Calculated properties

Formula  Symmetry  Case  Method  Theoretical E_gap [eV]
tetragonal SnZn2Se4  P-42m, no. 111  -  SOGGA11  1.16
tetragonal CuRu2NbTa2  P4mm, no. 99  (110) slab, 4.3 Å thick film  HSE12s  0.00
La2Pd6P  -  (0001) film, about 11 Å thick (on the ordered crystal's own axes), with Cu for the outermost Pd  DFT-HSE06  0.00
Li2Cd2Ti  P4/m  -  GAM  0.00
cubic Fe5Mn3Nb8  Pm-3m, no. 221  -  DFT-HSE06  0.00
cubic RuV2Ta  F-43m, no. 216  (110) slab, 8.6 Å thick film  DFT-PBEsol  0.00
monoclinic Ga2AgSc8  C2/m, no. 12  (110) slab, 13.3 Å thick film  DFT-PBEsol  0.00
tetragonal Zn3LiCo8Ge4  I4/mmm, no. 139  -  HSEsol  0.00